compound; symmetry; case; theory; computed Eg [eV]; experimental value
chalcostibite CuSbS₂; -; -1.5% biaxial (001) strain at constant perpendicular cell length; r2SCAN0; 2.5; unstrained CuSbS2 (Pnma): band gap = 1.5 eV (approximate)
Sr4CaS5; I4/mmm; -; WC; 2.3; -
LiBiS₂; R-3m, No. 166; biaxial ε∥ = -0.75%, (0001) plane; HSE; 2.1; -
CoNi3Mn4; Im-3m; -; PBEsol+DMFT; 0.0; -
FrK4Br5; Immm; -; GGA-PBEsol; 3.9; -
GdIr₂Ga₂; I4/mmm, No. 139; -; OFR2; 0.0; -
Y3C; Immm; -; HSE; 0.0; -
MgLa2SiO6; I4/m; -; DSH; 6.0; -